Simulation summary

* K$_2$SiN$_2$ [#72]: HSE06 calculated least direct gap 3.74 eV
* Tl$_2$Cd$_3$C$_4$N$_8$ [#164]: HSE06 calculated band gap 2.12 eV
* U7N6Te4 [I4/mmm]: PBE net magnetic moment 0.93 μB/atom
* NaFeF$_3$ (sodium iron trifluoride) [#148]: PBE net magnetic moment 0.00 μB/atom
* Hf2TaB6 [P6/mmm]: PBE density 11.49 g/cm³, energy above competing phases -1 meV/atom, cohesive energy 7.39 eV/atom, states at Fermi level 0.20 per eV per atom
* cesium cobalt oxide CsCoO$_2$ [#5]: r2SCAN+U calculated least direct gap 1.42 eV
* calcium yttrium molybdenum oxide Ca$_2$YMoO$_6$ [#14]: r2SCAN+U formation energy -3.08 eV/atom
* silver zinc aluminum telluride AgZn$_2$AlTe$_4$ [#82]: HSEsol calculated band gap 1.86 eV